When triclinic Li2Pt2La4In7Mg (P1, #1) (biaxial ε_∥ = -1.5%, (001) plane) is calculated with DFT (r2SCAN), the calculated band gap is 0.00 eV.

We ran r2SCAN+SOC on orthorhombic IrMo3Ta4 (Pmmm, #47) (biaxial ε_∥ = +0.8%, (001) plane) and found that its DOS within ~0.2 eV of E_F is 0.538 states/eV per atom, its elastic strain energy is 2.427 meV/atom and its direction-averaged in-plane stress σ_ip (positive for tension) is 2.982 GPa.

We ran HSE12s on orthorhombic Ru7Ti2 (Fmmm, #69) (+1.5% [001] uniaxial strain) and found that its DOS within ~0.2 eV of E_F is 0.801 states/eV per atom, its elastic strain energy is 2.159 meV/atom and its uniaxial stress (tension positive) is 3.068 GPa.

When tetragonal Ga2Ir3Ta (P4/mmm, #123) (at a pressure of 5 GPa) is calculated with DFT (r2SCAN), the a is 2.904 angstrom, the c is 10.09 angstrom, the mass per unit volume is 17.50 g/cm3 and the ⟨d_NN⟩ is 2.620 angstrom.

When monoclinic ordered Zn0.5Hg0.5Se0.75S0.25 (Pm, #6) is calculated with DFT (PBEsol), the imaginary part of the refractive index at 193 nm is 1.744.

We ran DFT-LDA on monoclinic ReWS2Te2 (Cm, #8) (at a pressure of 6 GPa) and found that its average volume per atom is 19.1 Å³/atom.

When BaCdPt (P4/nmm) (+2.4% biaxial strain in the (001) plane) is calculated with DFT (r2SCAN), the a is 4.634 angstrom, the c is 7.766 angstrom, the mass per unit volume is 8.859 g/cm3, the ⟨d_NN⟩ is 3.047 angstrom, the shortest Pt nearest-neighbour distance is 2.864 angstrom and the maximum distance from Pt to its first-shell neighbors is 2.864 angstrom.

When trigonal Hf3SSe3Te2 (P3m1, #156) is calculated with HSE06+D3(BJ), the DOS within ~0.2 eV of E_F is 0.076 states/eV per atom.